Calculated properties

| formula | symmetry | method | remark | compression modulus [GPa] |
|---|---|---|---|---|
| BaAl2H2 | P-3m1 | DFT (PBEsol) | - | 43 |
| AlB3As2P2 | Fmm2 | PET-OMat-S (machine-learned potential) | - | 118 |
| BaCaPH | P63mc | PET-OMat-S+D3(BJ) (machine-learned potential) | - | 34 |
| TiPtAuLi | I-4m2 | PET-MAD-S 1.6 (machine-learned potential) | - | 126 |
| CaNiGeSi2 | I4mm | HSE06 hybrid DFT | - | 97 |
| ScAgSn2 | P4/mmm | PET-OMAD-S (machine-learned potential) | - | 78 |
| BeAlSiPN2 | Cc | DFT (PBEsol) | - | 162 |
| Fr2PbCl4 | I4/mmm | PET-MAD-S 1.6 (machine-learned potential) | - | 20 |
| Zn2GeSiP4 | I-4 | DFT (PBEsol) | - | 88 |
| Y2ScAlN4 | Pmmm | PET-MAD-S 1.6 (machine-learned potential) | - | 173 |
| LaY2LuO6 | P3m1 | DFT (PBEsol) | - | 145 |
| LaPd2Au | R-3m | PET-OMAD-S (machine-learned potential) | - | 72 |
| In2Al2Te3S3 | Cm | PET-MAD-S 1.6+D3(BJ) (machine-learned potential) | - | 27 |
| Ba2RuRhSi2 | P-4m2 | HSE06 hybrid DFT | doubtful: it relaxed to a cell whose proportions differ from the given one's by over 8% | 31 |
| CdZn2HgSeTe3 | Cm | DFT (PBEsol) | - | 48 |
| TiRuIrAl | F-43m | PET-OMat-S (machine-learned potential) | - | 216 |
| CaLaRuCu | Amm2 | HSE06 hybrid DFT | - | 54 |
| BaCaAgBi | F-43m | MACE-MPA-0 (machine-learned potential) | - | 24 |
| Al2BiSbO8 | Immm | HSE12 | - | 223 |
| NiZn2Si | I-4m2 | r2SCAN meta-GGA | - | 137 |
| Zr2NiGe | P21/m | SevenNet-0 (machine-learned potential) | doubtful: it relaxed to a cell whose proportions differ from the given one's by over 8% | 130 |
| Ca4As2BrI | R-3m | DFT (PBEsol) | - | 34 |
| TiNi2Si | Fm-3m | HSE06 hybrid DFT | - | 208 |
| Cd2La2CuAgP4 | Cm | DFT (PBEsol) | - | 79 |
| PtPdPb4 | P4/mmm | PET-OMAD-S (machine-learned potential) | - | 63 |
| NbV3W2 | P3m1 | HSE06 hybrid DFT | - | 229 |
| Sc2HfO | Cmmm | DFT (PBEsol) | - | 106 |
| BaMg4Ga2Sn | P4/mmm | DFT (PBEsol) | - | 42 |
| Sc3PtNi2 | P4/mmm | DFT (PBEsol) | - | 129 |
| NbRu4Zn2Ge | P4/mmm | DFT (PBEsol) | - | 240 |
| CaTaO3 | P4/mbm | MACE-MPA-0 (machine-learned potential) | - | 188 |
| Ti6InSn | Pm-3 | r2SCAN meta-GGA | - | 118 |